Calculated properties

[r²SCAN+rVV10] (NO2)SbF6 (Cmmm): quadrupole coupling size (N) = 0.191 MHz, highest NQR line (N) = 0.182 MHz, field gradient Vzz (O) = 12.9 ×10²¹ V/m², field gradient's asymmetry (O) = 0.02, quadrupole coupling size (O) = 7.98 MHz, highest NQR line (O) = 2.39 MHz
[r2SCAN meta-GGA] Au2La13 (P-1, no. 2): states at Fermi level with spin-orbit coupling = 1.21 per eV per atom
[HSE06 hybrid DFT] URbCsO4 (I4mm, no. 107): calculated band gap = 3.72 eV
[r2SCAN meta-GGA] Rb2Hg2IrO6 (P-1): nearest neighbours (Ir–O) = 1.87 Å, nearest neighbours (Hg–O) = 2.05 Å, nearest neighbours (Rb–O) = 2.78 Å
[r²SCAN+rVV10] Pb3K5As3 (Pnma, no. 62): band centre from the valence band top (filled shells, As 4s) = -9.53 eV, electrons per atom (filled shells, As 4p) = 4.1, band centre from the valence band top (filled shells, As 4p) = -1.36 eV
[r²SCAN+rVV10 shifted to the HSE06 gap] C6H18F4GeP2 (P21/c, no. 14): onset of direct absorption at 1 per μm = 6.98 eV, calculated onset above band gap = 0.13 eV, onset of direct absorption at 10 per μm = 7.09 eV, direct absorption at 589 nm = 0.00 per μm, efficiency of an ideal solar cell 0.5 μm thick by direct absorption = 0.0 %
[r²SCAN+rVV10] Ac2NdCs3Se6 (C2/m, no. 12): hole mass (along a) = 0.95 m_e, hole mass (along b) = 0.96 m_e, hole mass (normal to the ab plane) = 3.1 m_e
[r2SCAN meta-GGA] PaLuO4 (P4/mmm, no. 123): nearest neighbours (Pa–O) = 2.29 Å, nearest neighbours (Lu–O) = 2.32 Å
[r2SCAN meta-GGA] V2Bi4O11 (Cm, no. 8): bulk modulus = 52 GPa
[r2SCAN meta-GGA] SiO2 (Fd-3m, no. 227): bulk modulus = 158 GPa; vs experimental value: SiO2 (amorphous, fused silica): bulk modulus = 36.6 GPa
[r²SCAN+U+rVV10] VTlRbI6 (P312, no. 149): net magnetic moment = 0.00 μB/atom
[r2SCAN meta-GGA] Ca2NiIr4Ge3 (P-4m2): resistivity times mean free path along worst axis = 30.3 ×10⁻¹⁶ Ω m², spin polarisation of current = -11 %
[r2SCAN meta-GGA] SrNaB12 (Fm-3m, no. 225): formation energy = -0.31 eV/atom
[r2SCAN meta-GGA] Ga2Ni4Y3 (C2/m, no. 12): bulk modulus = 104 GPa
[r²SCAN shifted to the HSE06 gap] ThNa2Cs2O4 (C2/m, no. 12): refractive index at 589 nm (at 3° from c) = 1.79, refractive index at 589 nm (along b) = 1.82, refractive index at 589 nm (nearly perpendicular to the bc plane) = 1.88
[r2SCAN meta-GGA] Ru2LaSbN (Cmcm, no. 63): mean interband ε2 from 800 to 2500 nm = 27